First-principles data

hybrid DFT (HSE06) gives the P_i^{0} defect in hexagonal Ba3Sb2P (space group P-62m, hexagonal) (36-atom cell) a calculated widest gap near the Fermi level of 0.546 eV and a calculated gap between filled and empty levels of 0.000 eV.
r²SCAN+D3(BJ) gives the Au_Cd defect in cadmium tin phosphide chalcopyrite (1 in 8) a calculated widest gap near the Fermi level of 0.646 eV and a calculated gap between filled and empty levels of 0.000 eV. Experimentally, CdSnP2 (chalcopyrite, I-42d) has a band gap of 1.16 eV (300 K, direct, undoped).